Computed values

compound & symmetry & case & functional & work function [eV] \\
\hline
BaMgInAl2 & Imm2 & (001) surface, ending in half a plane of Ba over In & r2SCAN & 2.62 \\
(100) Sc$_{4}$PdAg$_{3}$ surface & P4/mmm & top layer 4 Sc, then PdAg$_{3}$ & r2SCAN & 3.36 \\
(101) Mn$_{5}$GeB$_{2}$ surface & I4/mcm & top layer Mn, then Mn and B & r2SCAN & 4.06 \\
(001) Ba$_{3}$Gd$_{2}$O$_{7}$ surface & I4/mmm & top layer O, then Ba & r2SCAN & 4.07 \\
(100) RhIn$_{3}$ surface & P4$_{2}$/mnm & top layer RhIn$_{2}$, then RhIn$_{2}$ & r2SCAN & 3.94 \\
(0001) Ca$_{5}$As$_{3}$ surface & P6$_{3}$/mcm & top layer half a plane of Ca, then Ca$_{3}$As$_{3}$ & r²SCAN+rVV10 & 1.88 \\
WMo3 & P4/mmm & (001) surface, ending in Mo over W & r2SCAN & 3.79 \\
(0001) CrNb$_{3}$S$_{6}$ surface & P6$_{3}$22 & top layer 3 S, then 3 Nb & r2SCAN & 6.14 \\
Cr5Se8 & C2/m & (20-1) surface, ending in Cr over 3 Se & r2SCAN & 4.16 \\
(001) Y$_{2}$AuIn surface & P4/mmm & top layer In, then Y & r2SCAN & 3.96 \\
(0001) Y$_{3}$Co$_{11}$B$_{4}$ surface & P6/mmm & top layer 3 Co, then YB$_{2}$, 3 Co and YB$_{2}$ & r2SCAN & 4.56 \\
(010) Y$_{2}$Ru$_{4}$IrB$_{4}$ surface & Fmmm & top layer Y$_{2}$Ir, then 2 B & r2SCAN & 3.92 \\